Computed values

| Crystal | Space group | Functional | Calculated band-gap energy [eV] |
|---|---|---|---|
| Pt1 Si1 Ti1 | P-62m | HSE | 0.00 |